Simulation summary

Formula & Space group & System & Theory & Result \\
\hline
Ti6NbBi & Amm2 & - & DFT-HSE06 & bulk modulus B 123 GPa \\
FeCoNi & Imm2 & Al substituting for Ni, 1 in 9 & DFT-PBEsol & DOS near E$_{F}$ (about ±0.4 eV) 1.136 states/eV per atom; spin polarisation of the electronic states near the Fermi level -41.33 %; net μ$_{spin}$ per cell 40.43 μB; largest local spin magnetic moment μ$_{spin}$ 2.495 μB \\
Hf$_{2}$NiCu$_{3}$Al$_{2}$ & P3m1 & - & DFT-PBEsol & DOS near E$_{F}$ (about ±0.4 eV) 0.434 states/eV per atom \\
BPSe$_{4}$ & I-4 & (100) surface, 8.4 Å film & r2SCAN+rVV10 & electron affinity 5.35 eV \\
Ta$_{3}$TiC$_{4}$ & R-3m & - & MACE-MPA-0 (machine-learned potential) & ΔE$_{f}$ -0.73 eV atom⁻¹ \\
delafossite YCuO$_{2}$ & R-3m & Cd-for-Y substitution ($\mathrm{Cd_{Y}}$), 1 in 7 & SCAN & net μ$_{spin}$ per cell 1 μB; largest local spin magnetic moment μ$_{spin}$ 0.147 μB \\
ThIrBi & F-43m & (110) surface, 4.8 Å film & mTASK & calculated energy band gap 0.66 eV \\
B4P2AsSb & R3m & - & PET-OMat-S (machine-learned potential) & bulk modulus B 130 GPa \\